Computed values

HSE06 predicts that TiNb4 (space group C2/m) has a ΔH$_{f}$ of 0.02 eV per atom.
r2SCAN gives rhombohedral CdSn$_{2}$As$_{2}$ (space group R$\bar{3}$m) a ΔH$_{f}$ of -0.08 eV per atom.